1. trigonal Al3Pd2 [P-3m1, #164], Pd randomly substituted for Al, c = 6.0/100 per lattice site, or 10% relative to Al sites only: DFT (PBEsol) typical distance from Pd to the nearest Pd 2.76 Å, typical distance from Pd to the nearest Al 2.51 Å, typical distance from Al to the nearest Al 2.87 Å